SiGe7 in P-4m2
functional: r²SCAN
remark: without LO-TO splitting
top optical phonon: 399 cm-1

gallium vanadium oxide GaVO4 in C2/m
functional: r2SCAN+D3(BJ)
remark: doubtful
mean electron mass: 1.88 m_e

Cu6SnSb in Fm-3m, on the lattice of Rh6SnSb
functional: r²SCAN
phonon-limited resistivity at 300 K: 11.0 μΩ cm

indium silver selenide InAgSe2 in P2/m, in the YAgSe2 lattice
functional: TASK
theoretical smallest direct gap: 0.543 eV
experiment: unstrained InAgSe2 (chalcopyrite, I-42d): band gap = 1.25 eV